First-principles data

rubidium palladium bromide (Rb4PdBr2) [I-42d]; r²SCAN+rVV10; hole mass in the heaviest direction 3.497 mₑ; holes' distance to the next band at their edge 0.69 eV; greatest mass of either carrier in any direction 3.50 mₑ; greater of the two carriers' density-of-states masses 4.87 mₑ
MgGa2Si2O8 [Cmce]; r²SCAN; hole mass in the heaviest direction 36.51 mₑ; holes' distance to the next band at their edge 0.06 eV; electrons' least distance to the next band, among the states near their edge 2.55 eV; holes' least distance to the next band, among the states near their edge 0.00 eV; distance from the electrons' edge to the other spin's 0.00 eV; distance from the holes' edge to the other spin's 0.00 eV
TlInSeS [P63/mmc]; r²SCAN+rVV10; hole mass in the heaviest direction 1.86 mₑ; holes' distance to the next band at their edge 0.82 eV; electrons' least distance to the next band, among the states near their edge 0.00 eV; holes' least distance to the next band, among the states near their edge 0.33 eV; limited density-of-states mass of the electrons 1.39 mₑ
Na2Ge(BO3)2 [R-3m]; r²SCAN; hole mass in the heaviest direction 10.95 mₑ; holes' distance to the next band at their edge 0.53 eV; electrons' least distance to the next band, among the states near their edge 1.81 eV; holes' least distance to the next band, among the states near their edge 0.36 eV
strontium magnesium mercury phosphide (Sr5Mg6Hg4P10) [C2/m]; r²SCAN; hole mass in the heaviest direction 0.98 mₑ; holes' distance to the next band at their edge 0.03 eV; electrons' least distance to the next band, among the states near their edge 0.00 eV; mean mass of the heavier carrier 0.46 mₑ
Si7PH7 [Pm]; r²SCAN+rVV10; hole mass in the heaviest direction 22.71 mₑ; holes' distance to the next band at their edge 0.20 eV; electrons' least distance to the next band, among the states near their edge 0.62 eV; holes' least distance to the next band, among the states near their edge 0.13 eV; distance from the electrons' edge to the other spin's 0.00 eV; distance from the holes' edge to the other spin's 0.00 eV
chalcopyrite MgSiN2 [I-42d]; r²SCAN; hole mass in the heaviest direction 1.92 mₑ; holes' distance to the next band at their edge 0.66 eV; electrons' least distance to the next band, among the states near their edge 0.85 eV; holes' least distance to the next band, among the states near their edge 0.19 eV; distance from the electrons' edge to the other spin's 0.00 eV; distance from the holes' edge to the other spin's 0.00 eV
tetragonal BaCu2S2; r²SCAN+rVV10; hole mass in the heaviest direction 3.52 mₑ; holes' distance to the next band at their edge 0.00 eV; electrons' least distance to the next band, among the states near their edge 1.31 eV; holes' least distance to the next band, among the states near their edge 0.00 eV
radium tin sulfide (Ra3SnS4) [R3m]; r²SCAN+rVV10; hole mass in the heaviest direction 0.73 mₑ; holes' distance to the next band at their edge 1.90 eV; electrons' least distance to the next band, among the states near their edge 0.00 eV; holes' least distance to the next band, among the states near their edge 1.73 eV
ZrSe2Cl2 [C2/m]; r²SCAN+rVV10; hole mass in the heaviest direction 34.51 mₑ; holes' distance to the next band at their edge 0.87 eV; electrons' least distance to the next band, among the states near their edge 0.25 eV; holes' least distance to the next band, among the states near their edge 0.68 eV; distance from the electrons' edge to the other spin's 0.00 eV; distance from the holes' edge to the other spin's 0.00 eV
CuSe2Br [P21/c]; r²SCAN+rVV10; hole mass in the heaviest direction 7.18 mₑ; holes' distance to the next band at their edge 0.09 eV; electrons' least distance to the next band, among the states near their edge 0.02 eV; holes' least distance to the next band, among the states near their edge 0.00 eV; hole mass in the lightest direction within the layers 0.92 mₑ; ratio of the heaviest to the lightest hole mass within the layers 1.7
MgZnO2 [Pna21]; r²SCAN; hole mass in the heaviest direction 4.54 mₑ; holes' distance to the next band at their edge 0.02 eV
In3AsSe3 [Cmc21]; r²SCAN+rVV10; hole mass in the heaviest direction 4.88 mₑ; holes' distance to the next band at their edge 0.20 eV; electrons' least distance to the next band, among the states near their edge 1.00 eV; holes' least distance to the next band, among the states near their edge 0.12 eV
SiAs [P63/mmc]; r²SCAN+rVV10; hole mass in the heaviest direction 0.955 mₑ; holes' distance to the next band at their edge 1.17 eV; mean mass of the heavier carrier 0.33 mₑ; contrast between the electrons' and the holes' directions 21.2
GaGeTe [P-3m1]; r²SCAN+rVV10; hole mass in the heaviest direction 1.64 mₑ; holes' distance to the next band at their edge 0.48 eV; electrons' least distance to the next band, among the states near their edge 0.59 eV; holes' least distance to the next band, among the states near their edge 0.36 eV; mean mass of the heavier carrier 0.39 mₑ
LiReO4 [P-421m]; r²SCAN; hole mass in the heaviest direction 2.96 mₑ; holes' distance to the next band at their edge 0.56 eV; electrons' least distance to the next band, among the states near their edge 0.00 eV; holes' least distance to the next band, among the states near their edge 0.45 eV; distance from the electrons' edge to the other spin's 0.00 eV; distance from the holes' edge to the other spin's 0.00 eV
Ac2CCl2 [R-3m]; r²SCAN+D4 (remark: or more); hole mass in the heaviest direction 50 mₑ
enargite-type Cu3PS4; r²SCAN+rVV10; hole mass in the heaviest direction 1.36 mₑ; holes' distance to the next band at their edge 0.43 eV; electrons' least distance to the next band, among the states near their edge 0.00 eV; holes' least distance to the next band, among the states near their edge 0.01 eV; mean mass of the heavier carrier 1.02 mₑ
rhenium aluminum silicide (ReAlSi) [Imm2]; r²SCAN+rVV10; hole mass in the heaviest direction 14.33 mₑ; holes' distance to the next band at their edge 0.96 eV; electrons' least distance to the next band, among the states near their edge 0.66 eV; holes' least distance to the next band, among the states near their edge 0.77 eV; mean mass of the heavier carrier 0.56 mₑ; contrast between the electrons' and the holes' directions 16.3
lead titanium oxide (PbTiO3) [Amm2]; r²SCAN; hole mass in the heaviest direction 0.88 mₑ; holes' distance to the next band at their edge 1.69 eV; electrons' least distance to the next band, among the states near their edge 0.31 eV; holes' least distance to the next band, among the states near their edge 1.58 eV
ThTe2I2 [C2/m]; r²SCAN; hole mass in the heaviest direction 37.98 mₑ; holes' distance to the next band at their edge 0.41 eV; electrons' least distance to the next band, among the states near their edge 0.89 eV; holes' least distance to the next band, among the states near their edge 0.25 eV; mean hole mass within the layers in r2SCAN 1.58 mₑ
TlIn3I3Br [Pm]; r²SCAN+rVV10; hole mass in the heaviest direction 1.36 mₑ; holes' distance to the next band at their edge 0.67 eV; electrons' least distance to the next band, among the states near their edge 0.86 eV; holes' least distance to the next band, among the states near their edge 0.49 eV
Tl4SrSe3 [I4/mcm]; r²SCAN+rVV10; hole mass in the heaviest direction 0.33 mₑ; holes' distance to the next band at their edge 1.04 eV; electrons' least distance to the next band, among the states near their edge 0.64 eV; holes' least distance to the next band, among the states near their edge 0.85 eV; mean mass of the heavier carrier 0.21 mₑ; contrast between the electrons' and the holes' directions 1.4
InSbBr6 [C2]; r²SCAN; hole mass in the heaviest direction 3.22 mₑ; holes' distance to the next band at their edge 0.95 eV; electrons' least distance to the next band, among the states near their edge 0.72 eV; holes' least distance to the next band, among the states near their edge 0.80 eV; distance from the electrons' edge to the other spin's 0.00 eV; distance from the holes' edge to the other spin's 0.00 eV
Tl4Nb2O7 [P-3m1]; r²SCAN; hole mass in the heaviest direction 0.97 mₑ; holes' distance to the next band at their edge 1.07 eV; electrons' least distance to the next band, among the states near their edge 1.03 eV; holes' least distance to the next band, among the states near their edge 0.97 eV; distance from the electrons' edge to the other spin's 0.00 eV; distance from the holes' edge to the other spin's 0.00 eV
cadmium sulfide (CdS) [Pm-3n]; r²SCAN; hole mass in the heaviest direction 0.78 mₑ; holes' distance to the next band at their edge 0.00 eV; least vertical distance from the electrons' band to the next, near its edge 1.93 eV; holes' least distance to the next band, among the states near their edge 0.00 eV [measured: CdS (P63mc): hole mass 0.8 m_e (300 K)]
InGa11B4O24 [Pm]; r²SCAN (remark: or more); hole mass in the heaviest direction 50 mₑ
AlTeI [P21/c]; r²SCAN; hole mass in the heaviest direction 2.39 mₑ; holes' distance to the next band at their edge 0.02 eV; electrons' least distance to the next band, among the states near their edge 0.00 eV; holes' least distance to the next band, among the states near their edge 0.00 eV; mean electron mass within the layers in r2SCAN 0.87 mₑ
Tl2CaZrS4 [C2/c]; r²SCAN; hole mass in the heaviest direction 0.66 mₑ; holes' distance to the next band at their edge 0.93 eV; electrons' least distance to the next band, among the states near their edge 0.00 eV; holes' least distance to the next band, among the states near their edge 0.83 eV; mean mass of the heavier carrier 1.94 mₑ
Ba2Ag2Te3 [R-3m]; r²SCAN+rVV10; hole mass in the heaviest direction 0.82 mₑ; holes' distance to the next band at their edge 0.00 eV; electrons' least distance to the next band, among the states near their edge 0.70 eV; holes' least distance to the next band, among the states near their edge 0.00 eV; distance from the electrons' edge to the other spin's 0.00 eV; distance from the holes' edge to the other spin's 0.00 eV
SbBr3 [R3c]; r²SCAN+D3; hole mass in the heaviest direction 0.617 mₑ; holes' distance to the next band at their edge 0.90 eV; ratio of the heavier carrier's mean mass to the lighter one's 1.38; mean mass of the heavier carrier 0.85 mₑ
Tl3VO4 [P63]; r²SCAN; hole mass in the heaviest direction 2.70 mₑ; holes' distance to the next band at their edge 0.21 eV; electrons' least distance to the next band, among the states near their edge 0.11 eV; holes' least distance to the next band, among the states near their edge 0.00 eV